When one impact of a neutral 25 eV Ar atom on rearranged form of bare β-Si3N4(0001) (incident along the normal, aimed at a point 0.1 Å from the highest Si atom, on a line that passes 0.10 Å from Si 0.6 Å below the top and 1.66 Å from N at the top, slab at 0 K, depths below the host's highest atom, negative above it) is calculated with r2SCAN molecular dynamics (remark: one trajectory, not a mean), the instantaneous projectile kinetic energy (t = 56.2 fs) is 2.01 eV, the instantaneous projectile kinetic energy (t = 75.4 fs) is 2.28 eV, the instantaneous projectile kinetic energy (t = 95 fs) is 2.32 eV and the instantaneous projectile kinetic energy (t = 114.5 fs) is 2.33 eV.
We ran r2SCAN molecular dynamics on one impact of a neutral 25 eV Xe atom on Br-terminated Si(100)-(2×1) (one Br per dimer atom) (straight down the normal, aimed 0.93 Å off the Br atom sitting 2.1 Å above the top and 0.70 Å off the Si atom at the top, slab at 0 K, depth measured downward from the host's highest atom, negative above) (remark: one trajectory, not a mean) and found that its instantaneous projectile kinetic energy (t = 1.3 fs) is 25.02 eV, its instantaneous projectile kinetic energy (t = 11.6 fs) is 24.99 eV, its instantaneous projectile kinetic energy (t = 22.3 fs) is 24.54 eV, its instantaneous projectile kinetic energy (t = 33.3 fs) is 21.87 eV, its instantaneous projectile kinetic energy (t = 45.7 fs) is 12.97 eV and its instantaneous projectile kinetic energy (t = 48.7 fs) is 10.79 eV.